Formula; Symmetry; Case; Functional; Remark; Result
bare θ-TaN(0001), ending in Ta; -; "C atom (in C2H5; bonded to 3 H and C, and to Ta of the surface) of reacted EtSH (split into C2H5 (on Ta), S (on Ta) and H (on Ta)), coverage 1.12 per nm²"; r2SCAN on r2SCAN+rVV10 geometries; "the surface is metastable, as it has a lower form; other products may be lower"; "Q_Bader of C (ground state) -0.06 e; Bader charge on C in the core-hole state, including the charge of the hole -1.11 e; number of electrons gained by the adsorbate on core-hole formation from Bader analysis, which overestimates the charge transfer 0.62"
bilayer of GaSe-type GaInS2 (S-In-Ga-S from the bottom) on GaSe sliding from AbbA BaaB to AbbA CbbC stacking; -; site letters run upward, cations lowercase and anions uppercase, layers constrained to equal in-plane lattice constants; DFT (LDA); not checked against measurements; "cell parameter a 3.684 Å; change in the electrostatic potential jump, upper minus lower vacuum 8.0 mV; magnitude of ΔP_2D/2 on switching (out-of-plane dipole per unit area) 0.035 pC/m; sliding barrier out of AbbA BaaB stacking 15.56 meV per unit cell; sliding barrier per area (out of AbbA BaaB stacking) 1.324 meV/Å²; E_b,slide out of AbbA CbbC stacking 12.51 meV per unit cell"
amorphous In-Zn-O with In:Zn = 2:1; -; "O atom (bonded to 3 In and 1 Zn; to 2 In and 1 Zn without the defect; 2.91 Å from the defect) at an O vacancy holding two H (charge 0; as two H on metals; the missing O was bonded to 4 In; nearest metals In at 1.7 Å, In at 2.4 Å, In at 2.4 Å, In at 2.8 Å and Zn at 3.7 Å)"; HSE06 on r2SCAN geometries; "such values missed their lab check; a learned potential made the glass; includes a lasting rearrangement of the glass"; electric quadrupole coupling constant C_Q of the O-17 nucleus -2.34 MHz
cubic diamond (carbon); -; Mg_C-Al_C complex, charge 0, spin 1/2, about Cs symmetry, nucleus: C with 4 C at 1.50 to 1.56 Å, 1.5 Å from the atom with the most spin, mean of 2 alike; DD-PBE0 on HSE06 geometries; -; "A_iso(¹³C) -5.18 MHz; ¹³C anisotropic hyperfine parameter b (A∥ = a + 2b) 1.49 MHz; net unpaired spin inside the atomic Voronoi polyhedron 0.004 electrons"
a-In–Ga–Zn–O with cation ratio In:Ga:Zn = 3:2:1; -; "In atom (bonded to 6 O; 2.92 Å from the defect) at an O vacancy (charge +2; the missing O was bonded to 4 In; nearest metals In at 2.3 Å, In at 2.5 Å, In at 2.6 Å, In at 2.9 Å and In at 3.2 Å)"; DFT (r2SCAN); "not checked against measurements; a learned potential made the glass; without the cell's charged background, about 0.2 eV higher per unit of positive charge; with the core hole its sign may differ"; "initial-state In 1s binding energy relative to the average for indium in the defect-free film -0.03 eV; initial-state In 1s core-level binding energy shift relative to the same atom in the defect-free structure -0.05 eV"
clean Ge(001)-(2×1); -; "reaction SiH2Br2(g) → SiH2Br* + Br* (dissociative adsorption; the two halves go to facing atoms of two dimer rows) at whichever two nearby dimer atoms give the lowest path (bare Ge and bare Ge), cell cross-section 2.56 nm² parallel to the surface"; RPBE//r2SCAN+rVV10; not checked against measurements; "adsorption energy before reaction (negative if bound) 0.16 eV; reaction energy from separated reactants to product -0.54 eV; reaction energy for the lowest-energy site found, from separated reactants to product -0.62 eV"
rutile titania; P4_2/mnm, No. 136; Os_Ti, total magnetic moment 3 μB for q = +1 and 2 μB for q = 0; DFT (r2SCAN); "depends on the cell's size; the host also self-traps holes; from an extrapolated curve; such barriers missed their lab check, and real ones can be far lower"; E_b (Marcus), hole capture, q = 0 0.28 eV
tetragonal Ti2CN; I4_1/amd, No. 141; interstitial oxygen (O_i) diffusion, O on the N site with that atom kicked out in the ground state, along the fastest diffusion direction, [001], at 1 bar O2, assuming a dilute solution and no compound formation; PBEsol + harmonic transition-state theory on rescaled r2SCAN geometries and vibrations; "not checked against measurements; the lowest interstitial has a host atom off its site, which may take a high barrier to reach; in the undisturbed crystal it would dissolve less, bind to vacancies much more strongly and perhaps move faster; reaching this path from the most stable site may cost more"; "log₁₀[Φ/(atoms m⁻¹ s⁻¹)] at 100 °C -16.4; log₁₀[Φ/(atoms m⁻¹ s⁻¹)] at 400 °C -1.4; log₁₀[Φ/(atoms m⁻¹ s⁻¹)] at 800 °C 5.6"
cubic titanium mononitride; Fm-3m, No. 225; vacancy-mediated lanthanum diffusion, Ti sublattice, paired with V_Ti, rich limits at the elemental references or the onset of spontaneous vacancy formation, other compounds not considered; DFT (r2SCAN); "this method missed its lab check; diffusion in real samples may be far faster"; "activation energy for diffusion including vacancy formation in the titanium-rich limit 5.43 eV; activation energy for diffusion including vacancy formation in the nitrogen-rich limit 3.22 eV"
InP; F-43m; Te on P's site at the P core of the 30° Shockley partial, Burgers vector 1/6⟨112⟩, line along ⟨110⟩, glide plane (111), core structure: glide set, with its core atoms paired along the line, one defect per 16.7 Å of line; HSE06 on r2SCAN geometries; "not checked against measurements; includes the potential of a charged line, which depends on the cell"; ε(+1/-1) − E_VBM,bulk at the core 0.87 eV
reaction Cu(CH3CH(CH2)CH3)* → Cu(CH3C(CH2)CH3)* + H* on Al/Cu-terminated η2-CuAl(001) (axes b < c < a); -; -; harmonic transition-state theory on r2SCAN+rVV10//rev-vdW-DF2; "the same calculation in rev-vdW-DF2 missed its lab check on barriers; the barrier may be too low, as DFT didn't follow the whole path"; "log₁₀ of the forward rate constant k_f (s⁻¹) at 200 °C 6.2; log₁₀ of the forward rate constant k_f (s⁻¹) at 300 °C 7.4; log₁₀ of the forward rate constant k_f (s⁻¹) at 400 °C 8.3; log10(k_rev/s⁻¹) at 300 °C, per site at unit coverages 10.3"
one HCl molecule on free-standing monolayer h-BN with a 13-atom hole (the three rings about one B) whose 9 rim atoms each carry one H; -; saddle-point configuration for penetration; HSE06-D3(BJ) on r2SCAN+rVV10 geometries; -; computed gap between the highest occupied and lowest unoccupied states at Γ for a sheet supercell of 92 atoms 5.46 eV